According to transition-state theory on ωB97M-V//r²SCAN+rVV10, the reaction O-H* + Ta(NMe2)5 → O-Ta(NMe2)4* + HNMe2 (Ta(NMe2)5 = pentakis(dimethylamido)tantalum) at a full inhibitor layer of bis(dimethylamino)dimethylsilane (bound by SiMe2(NMe2)2 + H* → SiC4H12N* + C2H7N; 2.1 per nm²), less one molecule per cell, on amorphous SiO2 with 4.1 OH per nm² (1.45 nm² cell, gas at 10 Pa) (remark: not checked against measurements; one patch of a glass that a learned potential made; the reference layer relaxed to a lower form; the slab has a lower form; with estimated vibrations) has a log10 of net reaction events per site per second at 150 °C, disregarding competing reactions of 3.8, a log10 of net reaction events per site per second at 250 °C, disregarding competing reactions of 3.0 and a log10 of net reaction events per site per second at 350 °C, disregarding competing reactions of 2.3.